Calculated properties

Crystal; Case; Method; Remark; Result
amorphous In-Zn-O with In:Zn = 2:1; "In atom (bonded to 6 O; 3.50 Å from the defect) at an O vacancy holding one H (charge -1; as H on metal; the missing O was bonded to 3 In; nearest metals In at 1.7 Å, In at 2.3 Å, In at 2.5 Å, In at 3.0 Å and In at 3.0 Å)"; LAK on r2SCAN geometries; "such values missed their lab check, which had only other elements; a learned potential made the glass; the structure isn't a minimum in HSE06; it may ionize in a larger cell; metals trap two of the electrons, and in HSE06 such forms are almost never as stable as charge +1; the sign means little, as η is near 1"; C_Q(¹¹⁵In) -239 MHz
amorphous In-Ga-O with In:Ga = 2:1; "In atom (bonded to 5 O; 2.64 Å from the defect) at interstitial H (charge +1; as a hydroxyl; nearest metals In at 2.6 Å, In at 2.8 Å, In at 2.8 Å, Ga at 3.3 Å and In at 3.6 Å)"; r2SCAN; "such values missed their lab check, which had only other elements; a learned potential made the glass"; "C_Q(¹¹⁵In) 224 MHz; quadrupolar asymmetry parameter ηQ 0.07"